unsupported (210) nanosheet comprising 8 cationic layers of antipolar Pbca-Hf<sub>0.5</sub>Zr<sub>0.5</sub>O<sub>2</sub>, indexed on a 10.0 × 5.2 × 5.1 Å cell, Hf and Zr in alternate planes, with 3 H2O taken up on each face per 73 Å² cell by PBEsol on r2SCAN+rVV10 geometries (remark: not checked against measurements; sensitive to the arrangement of H) → magnitude of the vacuum-level offset between the two faces 0.07 eV